Simulation summary

Formula  Space group  System  Theory  Remark  Result
OH-terminated amorphous InGaZnO4 (6.9 OH nm⁻²)  -  band of the O-H stretch of weakly hydrogen-bonded OH bonded to two Zn (one mode per cell) at the reacting site after the step O-H* + MoO2Cl2 → O-MoO2Cl* + HCl, 1.2 nm² cell  r2SCAN+rVV10  such values missed their lab check in r2SCAN+rVV10; one small patch, and a learned potential made the glass; the product may have lower forms; rough for a hydrogen-bonded group  anharmonic wavenumber (Morse estimate) 3512 cm-1
α-aluminium oxide  R-3c, No. 167  Ca_Al, charge +1, spin 1, about C1 symmetry, nucleus: Ca with 6 O at 2.08 to 2.29 Å, part of the defect, 4.08 Å from the atom with the most spin  HSE06  -  quadrupole coupling eQVzz/h of ⁴³Ca 4.39 MHz; field-gradient asymmetry η 0.50; net spin on the atom (in its Voronoi cell) 0.028 electrons; net s spin on the atom (in its PAW sphere) 0.007 electrons; net p spin on the atom (in its PAW sphere) 0.011 electrons; net d spin on the atom (in its PAW sphere) 0.014 electrons
rutile germanium oxide  P42/mnm, No. 136  F_O–As_Ge pair, charge +1, spin 1/2, about Cs symmetry, nucleus: O with 2 Ge at 1.86 to 1.93 Å and 1 As at 1.90 Å, 1.9 Å from the atom with the most spin  HSE06  this charge is never the stable one  isotropic ¹⁷O hyperfine coupling a -94.9 MHz; axial ¹⁷O hyperfine coupling b (A∥ = a + 2b) -19.7 MHz; quadrupole coupling eQVzz/h of ¹⁷O 8.45 MHz; field-gradient asymmetry η 0.12; net spin on the atom (in its Voronoi cell) 0.117 electrons; net s spin on the atom (in its PAW sphere) 0.011 electrons
layered hexagonal (held flat) GaN with Ca on 16.7% of the cation sites and Ti on 16.7% of the cation sites  -  clamped to the wurtzite phase's (0001) plane at +2% biaxial strain, one quasi-random Ga32Ca8Ti8N48 cell  r2SCAN+rVV10  -  effective coordination number of N 3.3; mean bond length of N 1.945 Å
F diffusion from a deeper to a shallower site at Si/Ti-terminated TiSi(210)  -  axes b < c < a, the most weakly bound atom of an adsorbed layer of 5.1 F atoms/nm² (5 per cell), with the others left on the surface, from its most stable site 2.15 to 4.3 Å deep to that up to 2.15 Å deep  RPBE + harmonic transition-state theory on rescaled rev-vdW-DF2 geometries and vibrations  not checked against measurements  log10 of the rate constant in s⁻¹ (200 °C) 4.3; log10 of the rate constant in s⁻¹ (300 °C) 5.9; log10 of the rate constant in s⁻¹ (400 °C) 6.9
non-crystalline In–Ga–Zn oxide with [In]:[Ga]:[Zn] = 2:1:2  -  O atom (neighbours Ga at 1.86 Å (which has 4 O), In at 2.09 Å (4 O), In at 2.10 Å (6 O)), defect-free, quenched sample 7, 1 eV broadening, energy scale calibrated to ZnO's measured peak  r2SCAN with half a core hole  such values missed their lab check; a learned potential made the glass  onset of the O K-edge absorption (where the cross-section reaches 0.25 Mb) 531.89 eV; centroid of the O K-edge absorption (over 528 to 548 eV) 538.48 eV; peak energy of the O K-edge absorption (1st of 2 peaks) 533.7 eV; peak energy of the O K-edge absorption (2nd of 2 peaks) 536.0 eV
α-cristobalite SiO2(101) with 4.9 single silanols per nm²  -  band of the C-C stretch of CH bonded to two C and Ru (mixed with the bend of CH bonded to two C and Ru; the higher in wavenumber of 2 such; 2 modes per cell) at the reacting site before the step O-Ru(C5H5)* + HCOOH → O-Ru(O2CH)* + CpH (earlier: RuCp2 binds at O-H and loses Cp as CpH), 1.6 nm² cell  r2SCAN+rVV10  -  mean length of the stretching bonds 1.436 Å; Cartesian force constant between the bond's two atoms (along the bond) 27.5 eV/Å²; share of the named motion in the band 80 %
near-interface Si dangling bond (3 × N back bonds) with SH added, Si3N4 on polar GaN faces  -  5.1 Å into the amorphous Si3N4 from interface 2, the N face, (000-1), of GaN against Si3N4  r2SCAN  one site in one model; the site was built around H, so may be tight; a lower structure may be missing; the passivant also bonds to other atoms; its rebonding leaves an atom further out short of a bond; its depth differs with its charge; not checked against measurements  passivation reaction energy (negative if exothermic) exchanging atoms with orthorhombic S8 and H2 molecules (Fermi level at mid-gap of GaN) -1.11 eV; passivation reaction energy (negative if exothermic) from H2S, releasing 1/2 H2 (Fermi level at mid-gap of GaN) -0.83 eV